DFT results

compound, space group, case, theory, remark, E_surf [J/m²]
VPtB, Cmcm, "(100) surface, 9.3 Å film", r²SCAN, -, 2.9
ZrTiAg, I4mm, "(100) face, 9.3 Å thin film", EAM (force field), -, 1.5
Pt5Al, C2/m, "(100) surface, 22.9 Å film", r²SCAN, -, 1.7
La5PSb4, I4/mmm, "(100) face, 9.0 Å thin film", HSEsol, doubtful: it includes the strain energy of another functional's geometry, 1.0
InBSb2, P3m1, "(11-20) surface, 6.1 Å film", BEEF-vdW, -, 0.0
YZnSn2, P4/nmm, "(100) face, 4.3 Å thin film", HSE06, doubtful: it includes the strain energy of another functional's geometry, 0.9
Fe7Co2, P-3m1, "(10-10) face, 6.9 Å thin film", HSE03, doubtful: it includes the strain energy of another functional's geometry, 2.4
La4InTe3, I4/mmm, "(100) face, 9.6 Å thin film", MACE-MPA-0 (machine-learned potential), -, 0.5
CdZnS2, P-4m2, "(100) surface, 13.8 Å film", LDA, doubtful: it includes the strain energy of another functional's geometry, 0.6
CdZn4S5, Imm2, "(100) face, 5.8 Å thin film", HSE06, -, 0.5
V2Pt, I4/mmm, "(001) face, 11.8 Å thin film", r²SCAN, -, 3.5
Ti2V2CN3, R-3m, "(11-20) face, 5.9 Å thin film", HSE06, doubtful: it includes the strain energy of another functional's geometry, 2.5